First-principles data

Fe3Al (Fm-3m)
functional: HSE06
volume per atom: 12.7 A^3/atom

Al3Cu6Sr2Ba (C2/m, monoclinic)
functional: r²SCAN+D3(BJ)-ATM
volume per atom: 21.4 A^3/atom

GaHgRbF6 (P312, trigonal)
functional: HISS+SOC
volume per atom: 18.3 A^3/atom

YNaSeTe (R3m, rhombohedral)
functional: MS2
volume per atom: 28.3 A^3/atom